HSE06 predicts that a Ge atom (bonded to 1 Si at 2.41 Å and 2 Ge at 2.46 to 2.53 Å; 2.0 Å from the defect's centre; 4.8 Å into the Si0.5Ge0.5 from the interface) at a Ge vacancy (charge -1; spin moment 1 μB; 3.5 Å into the Si0.5Ge0.5 from the interface) in a stack of commensurately grown Si0.5Ge0.5 on the (001) surface of silicon (remark: one small model of the interface) has an IAO partial charge on Ge in the ground state of -0.14 e.